DFT results

FeAl$_{2}$SnO$_{6}$ (space group No. 1) was studied in r2SCAN+U, where its shear modulus of elasticity equals 94.8 GPa, its modulus of elasticity equals 246 GPa, its Poisson ratio equals 0.30, its ρ$_{calc}$ equals 5.45 g cm⁻³, its hydrostatic bulk modulus equals 198 GPa and its universal anisotropic index equals 0.60.
YPtIn (space group No. 189) was studied in r²SCAN, where its main component V$_{zz}$ of the EFG tensor at Y equals 3.03 ×10²¹ V/m², its EFG asymmetry parameter η at the Y site equals 0.22, its main component V$_{zz}$ of the EFG tensor at In equals -3.35 ×10²¹ V/m², its EFG asymmetry parameter η at the In site equals 0.95, its abs(C$_{Q}$) for In equals 62.5 MHz and its highest NQR transition frequency for In equals 9.60 MHz.
Within r2SCAN+rVV10, Sr4PtAsO (space group I4mm) is found to have a bare conduction-electron plasma energy E$_{p}$ of 2.21 eV, a smallest principal value of unscreened ħω_p of 0.44 eV, a lowest bulk plasmon energy of 7.04 eV, an interband transition threshold of 0.33 eV, a solar absorptance α$_{s}$ (opaque) of 70 % and a light transmittance τ$_{v}$ of a 10 nm layer of 53 %.
Y$_{3}$Rh$_{2}$Ga$_{4}$ (space group No. 12) was studied in r²SCAN, where its ε$_{1}$ at 633 nm equals -5.5 and its absorptive part ε$_{2}$ of the complex permittivity for 633 nm light equals 17.
Ti$_{5}$Co$_{6}$Ga (space group No. 71) was studied in r²SCAN, where its plasma energy ħω_p equals 2.55 eV, its √⟨v_F²⟩ equals 2.76 ×10⁵ m/s, its λ × ρ$_{0}$ equals 22.7 ×10⁻¹⁶ Ω m², its minimum plasma frequency equals 2.21 eV, its maximum plasma frequency equals 2.95 eV and its ρ × λ (best axis) equals 18.4 ×10⁻¹⁶ Ω m².
Within r²SCAN, Ti$_{12}$AuIn$_{3}$ (space group No. 123) is found to have a plasma energy ħω_p of 2.15 eV, a √⟨v_F²⟩ of 2.43 ×10⁵ m/s, a λ × ρ$_{0}$ of 28.2 ×10⁻¹⁶ Ω m², a minimum plasma frequency of 1.65 eV, a maximum plasma frequency of 2.37 eV and a ρ × λ (best axis) of 22.9 ×10⁻¹⁶ Ω m².
Within r²SCAN, Y$_{3}$Pd$_{4}$Zn$_{7}$ (space group No. 12) is found to have a mean atoms-in-molecules (AIM) basin volume for Y of 15.6 Å^3, a mean atoms-in-molecules (AIM) basin volume for Pd of 22.5 Å^3 and a mean atoms-in-molecules (AIM) basin volume for Zn of 15.8 Å^3.
Within r²SCAN, Sc$_{6}$Ni$_{5}$Ge (space group No. 71) is found to have an ε$_{1}$ at 633 nm of 2.0 and an absorptive part ε$_{2}$ of the complex permittivity for 633 nm light of 7.8.
Nb$_{2}$Pt$_{9}$Al (space group No. 123) was studied in r²SCAN, where its reflectance (λ = 450 nm) equals 62 %, its reflectance (λ = 550 nm) equals 58 %, its reflectance (λ = 633 nm) equals 57 % and its reflectance (λ = 650 nm) equals 57 %.
Within HSE06, Li2MgVO4 (space group P2/m) is found to have a theoretical bandgap energy of 3.05 eV.
Within r2SCAN+rVV10, La8Bi5Sb (space group I-4) is found to have a mean atoms-in-molecules (AIM) basin volume for La of 26.6 Å^3, a mean atoms-in-molecules (AIM) basin volume for Bi of 44.0 Å^3 and a mean atoms-in-molecules (AIM) basin volume for Sb of 42.6 Å^3.
BaCa4Mg5 (space group P4/mmm) was studied in r²SCAN, where its 5p orbital population per Ba atom (occupied states) equals 6.0 and its normalized first moment of the occupied Ba 5p projected density of states about E$_{F}$ equals -14.15 eV.
NaCuZrTe$_{3}$ (space group No. 62) was studied in r2SCAN+rVV10, where its density of states effective mass for electrons equals 1.4 m_0, its effective conduction band density of states (300 K) equals 4.3e+19 cm^-3, its energy offset of the second conduction band from the first equals 0.00 eV, its hole mass equals 0.52 m_0, its density of states effective mass of holes equals 1.6 m_0 and its N$_{V}$ (300 K) equals 5e+19 cm^-3.
Within r²SCAN, Y$_{3}$Mg$_{2}$Rh$_{3}$Zn (space group No. 38) is found to have a CIELAB lightness of 79, an a* of -1, a b* of -2 and a C* (CIELAB color) of 2.
LaNi$_{4}$In (space group No. 216) was studied in r²SCAN, where its mean atoms-in-molecules (AIM) basin volume for La equals 18.6 Å^3, its mean atoms-in-molecules (AIM) basin volume for Ni equals 13.6 Å^3 and its mean atoms-in-molecules (AIM) basin volume for In equals 17.9 Å^3.
Within r²SCAN, BaNiRuP$_{2}$ (space group No. 119) is found to have an E$_{f}$ of -0.95 eV atom⁻¹.
Within r2SCAN+rVV10, TlSbTe2 (space group R-3m) is found to have a bulk modulus K of 36 GPa.
WMnRh2 (space group I4/mmm) was studied in r²SCAN, where its average volume per atom equals 14.1 Å^3/atom.
Within r2SCAN+U shifted to the HSE06 gap, SrLa2Cr2O7 (space group I4/mmm) is found to have a refractive index n (λ → ∞) of 2.12, a high-frequency dielectric constant of 4.49, a refractive index at 589 nm of 2.17, a long-wavelength birefringence of 0.043, a double refraction for 589 nm light of 0.047 and an Abbe number V$_{d}$ of 31.
AgCdAsTe3 (space group Cc) was studied in r2SCAN+rVV10, where its abs(C$_{Q}$) for As equals 66.6 MHz and its highest NQR transition frequency for As equals 33.9 MHz.
RbCoMnCl$_{6}$ (space group No. 1) was studied in r2SCAN+U+rVV10, where its density of states effective mass for electrons equals 8.2 m_0, its effective conduction band density of states (300 K) equals 5.8e+20 cm^-3, its energy of the next same-spin conduction band above the lowest conduction band equals 2.25 eV, its hole mass equals 8.7 m_0, its density of states effective mass of holes equals 8.2 m_0 and its N$_{V}$ (300 K) equals 5.9e+20 cm^-3.
Y2AgIn2 (space group Amm2) was studied in r²SCAN, where its mean atoms-in-molecules (AIM) basin volume for Y equals 18.0 Å^3, its mean atoms-in-molecules (AIM) basin volume for Ag equals 25.8 Å^3 and its mean atoms-in-molecules (AIM) basin volume for In equals 30.8 Å^3.
LiCa3PtO6 (space group R-3c) was studied in r²SCAN, where its electronic density of states at the Fermi level N(E$_{F}$) equals 0.38 per eV per atom.
Zr$_{2}$Au$_{3}$Al$_{4}$ (space group No. 64) was studied in r²SCAN, where its interband imaginary permittivity ε″ at 3 eV equals 16 and its interband imaginary permittivity ε″ at 5 eV equals 10.